r²SCAN predicts that CaAu₈Ga₄ [I4/mmm] has a states at the Fermi level per eV per atom of its element (Ca 3d) of 0.32, a states at the Fermi level per eV per atom of its element (Au 5d) of 0.097, a states at the Fermi level per eV per atom of its element (Ga 4s) of 0.11 and a states at the Fermi level per eV per atom of its element (Ga 4p) of 0.33.
r²SCAN+rVV10 gives SbP₂ [C2/m] a states at the Fermi level per eV per atom of its element (Sb 5s) of 0.019, a states at the Fermi level per eV per atom of its element (Sb 5p) of 0.20 and a states at the Fermi level per eV per atom of its element (P 3p) of 0.020.
r²SCAN predicts that Y₄Rh₃In [P4/mmm] has a states at the Fermi level per eV per atom of its element (Y 4d) of 0.42, a states at the Fermi level per eV per atom of its element (Rh 4d) of 0.50, a states at the Fermi level per eV per atom of its element (In 5s) of 0.038 and a states at the Fermi level per eV per atom of its element (In 5p) of 0.48.
r²SCAN predicts that Mg5Rh4Ir [P4/mmm] has a states at the Fermi level per eV per atom of its element (Rh 4d) of 0.65 and a states at the Fermi level per eV per atom of its element (Ir 5d) of 0.97.
r²SCAN predicts that CeNiZn [P6̄2m] has a states at the Fermi level per eV per atom of its element (Ce 5d) of 0.68, a states at the Fermi level per eV per atom of its element (Ce 4f) of 1.78, a states at the Fermi level per eV per atom of its element (Ni 3d) of 0.22 and a states at the Fermi level per eV per atom of its element (Zn 3d) of 0.012.
r²SCAN gives GdC2 [I4/mmm] a states at the Fermi level per eV per atom of its element (Gd 5d) of 0.38, a states at the Fermi level per eV per atom of its element (Gd 4f) of 0.068 and a states at the Fermi level per eV per atom of its element (C 2p) of 0.15.
r²SCAN predicts that Sc₃AgO [I4/mcm] has a states at the Fermi level per eV per atom of its element (Sc 3d) of 0.38, a states at the Fermi level per eV per atom of its element (Ag 4d) of 0.038 and a states at the Fermi level per eV per atom of its element (O 2p) of 0.009.
r²SCAN predicts that Ca₃Au₄ [R3̄] has a states at the Fermi level per eV per atom of its element (Ca 3d) of 0.33 and a states at the Fermi level per eV per atom of its element (Au 5d) of 0.043.
r²SCAN gives CuMnIrS₄ [Imma] a states at the Fermi level per eV per atom of its element (Cu 3d) of 0.17, a states at the Fermi level per eV per atom of its element (Mn 3d) of 0.20, a states at the Fermi level per eV per atom of its element (Ir 5d) of 0.28 and a states at the Fermi level per eV per atom of its element (S 3p) of 0.17.
r²SCAN predicts that Y2Ru [P-62m] has a states at the Fermi level per eV per atom of its element (Y 4d) of 0.24 and a states at the Fermi level per eV per atom of its element (Ru 4d) of 0.13.
r²SCAN gives BaPdAg [C2/m] a states at the Fermi level per eV per atom of its element (Ba 5d) of 0.52, a states at the Fermi level per eV per atom of its element (Pd 4d) of 0.20 and a states at the Fermi level per eV per atom of its element (Ag 4d) of 0.042.
r²SCAN gives Ag₅ZnAl₆ [Cmmm] a states at the Fermi level per eV per atom of its element (Ag 4d) of 0.085, a states at the Fermi level per eV per atom of its element (Zn 3d) of 0.015 and a states at the Fermi level per eV per atom of its element (Al 3p) of 0.30.
r²SCAN gives VPt6In [P4/mmm] a states at the Fermi level per eV per atom of its element (V 3d) of 0.91, a states at the Fermi level per eV per atom of its element (Pt 5d) of 0.64, a states at the Fermi level per eV per atom of its element (In 5s) of 0.025 and a states at the Fermi level per eV per atom of its element (In 5p) of 0.099.
r²SCAN predicts that Y3Mg3CuAg2 [P-62m] has a states at the Fermi level per eV per atom of its element (Y 4d) of 1.39, a states at the Fermi level per eV per atom of its element (Cu 3d) of 0.081 and a states at the Fermi level per eV per atom of its element (Ag 4d) of 0.057.
r²SCAN gives HfCoZn₃ [P2₁/m] a states at the Fermi level per eV per atom of its element (Hf 5d) of 0.49, a states at the Fermi level per eV per atom of its element (Co 3d) of 0.51 and a states at the Fermi level per eV per atom of its element (Zn 3d) of 0.007.
r²SCAN predicts that La2Rh4GaAs3 [P-4m2] has a states at the Fermi level per eV per atom of its element (La 5d) of 0.67, a states at the Fermi level per eV per atom of its element (La 4f) of 0.085, a states at the Fermi level per eV per atom of its element (Rh 4d) of 0.70, a states at the Fermi level per eV per atom of its element (Ga 4s) of 0.055, a states at the Fermi level per eV per atom of its element (Ga 4p) of 0.53 and a states at the Fermi level per eV per atom of its element (As 4s) of 0.019.
r²SCAN predicts that Nb₃Ir₄Zn [P4/mmm] has a states at the Fermi level per eV per atom of its element (Nb 4d) of 1.06, a states at the Fermi level per eV per atom of its element (Ir 5d) of 0.49 and a states at the Fermi level per eV per atom of its element (Zn 3d) of 0.019.
r²SCAN predicts that ScMoC₂ [R3̄m] has a states at the Fermi level per eV per atom of its element (Sc 3d) of 0.21, a states at the Fermi level per eV per atom of its element (Mo 4d) of 0.91 and a states at the Fermi level per eV per atom of its element (C 2p) of 0.27.
r²SCAN predicts that Mg₃Rh₃In [R3̄m] has a states at the Fermi level per eV per atom of its element (Rh 4d) of 0.30, a states at the Fermi level per eV per atom of its element (In 5s) of 0.054 and a states at the Fermi level per eV per atom of its element (In 5p) of 0.38.
r²SCAN predicts that Zr2ZnP [P21/m] has a states at the Fermi level per eV per atom of its element (Zr 4d) of 0.76, a states at the Fermi level per eV per atom of its element (Zn 3d) of 0.022 and a states at the Fermi level per eV per atom of its element (P 3p) of 0.050.
r²SCAN gives SrPtGa₂Si [Imm2] a states at the Fermi level per eV per atom of its element (Sr 4d) of 0.34, a states at the Fermi level per eV per atom of its element (Pt 5d) of 0.28, a states at the Fermi level per eV per atom of its element (Ga 4s) of 0.044, a states at the Fermi level per eV per atom of its element (Ga 4p) of 0.23 and a states at the Fermi level per eV per atom of its element (Si 3p) of 0.27.
r²SCAN gives BaAu₂Si [Pm] a states at the Fermi level per eV per atom of its element (Ba 5d) of 0.25, a states at the Fermi level per eV per atom of its element (Au 5d) of 0.047 and a states at the Fermi level per eV per atom of its element (Si 3p) of 0.32.
r²SCAN gives Ca₈Rh₂Pd [Cm] a states at the Fermi level per eV per atom of its element (Ca 3d) of 0.45, a states at the Fermi level per eV per atom of its element (Rh 4d) of 0.22 and a states at the Fermi level per eV per atom of its element (Pd 4d) of 0.089.
r²SCAN predicts that ordered Hf₀.₂₅Zr₀.₇₅Al₂ [P3m1] has a states at the Fermi level per eV per atom of its element (Hf 5d) of 0.65, a states at the Fermi level per eV per atom of its element (Zr 4d) of 0.74 and a states at the Fermi level per eV per atom of its element (Al 3p) of 0.048.
r²SCAN+rVV10 gives Y₂ZrTe₄ [C2/m] a states at the Fermi level per eV per atom of its element (Y 4d) of 0.23, a states at the Fermi level per eV per atom of its element (Zr 4d) of 0.61, a states at the Fermi level per eV per atom of its element (Te 5s) of 0.001 and a states at the Fermi level per eV per atom of its element (Te 5p) of 0.037.
r²SCAN predicts that ZnAl [R3̄m] has a states at the Fermi level per eV per atom of its element (Zn 3d) of 0.009 and a states at the Fermi level per eV per atom of its element (Al 3p) of 0.24.
r²SCAN predicts that Ru2NiSi [P4/mmm] has a states at the Fermi level per eV per atom of its element (Ru 4d) of 0.63, a states at the Fermi level per eV per atom of its element (Ni 3d) of 0.66 and a states at the Fermi level per eV per atom of its element (Si 3p) of 0.047.
r²SCAN gives RhPdB [C2/m] a states at the Fermi level per eV per atom of its element (Rh 4d) of 0.68, a states at the Fermi level per eV per atom of its element (Pd 4d) of 0.32 and a states at the Fermi level per eV per atom of its element (B 2p) of 0.17.
r²SCAN gives ZrPdAl [P-62m] a states at the Fermi level per eV per atom of its element (Zr 4d) of 0.52, a states at the Fermi level per eV per atom of its element (Pd 4d) of 0.12 and a states at the Fermi level per eV per atom of its element (Al 3p) of 0.13.
r²SCAN predicts that MnPd₄Ag₃ [I4/mmm] has a states at the Fermi level per eV per atom of its element (Mn 3d) of 0.12, a states at the Fermi level per eV per atom of its element (Pd 4d) of 0.29 and a states at the Fermi level per eV per atom of its element (Ag 4d) of 0.054.
r²SCAN gives WNiB₂ [Pnma] a states at the Fermi level per eV per atom of its element (W 5d) of 0.43, a states at the Fermi level per eV per atom of its element (Ni 3d) of 0.31 and a states at the Fermi level per eV per atom of its element (B 2p) of 0.054.
r²SCAN gives HfTi₂Rh₃ [P4/mmm] a states at the Fermi level per eV per atom of its element (Hf 5d) of 0.90, a states at the Fermi level per eV per atom of its element (Ti 3d) of 0.89 and a states at the Fermi level per eV per atom of its element (Rh 4d) of 0.47.